crystal, space group, system, method, remark, highest optical phonon frequency at Γ [cm^-1], measured
rhombohedral BiAsSe2Te, R3m, at the lattice parameters of BiSbSe2Te, PET-OMAD-S+D3(BJ) (machine-learned potential), without LO-TO splitting, 194, -
trigonal Mo2S2SeTe, P3m1, +2% [0001] uniaxial strain, PET-MAD-S 1.6+D3(BJ) (machine-learned potential), without LO-TO splitting, 425, -
orthorhombic BaSrZr2O6, Pmm2, -, rigid-ion Morse (force field), doubtful; without LO-TO splitting, 872, -
zincblende aluminum monophosphide, -, -, LDA, without LO-TO splitting, 439, "zone-centre TO phonon 54.62 meV (zincblende, 300 K)"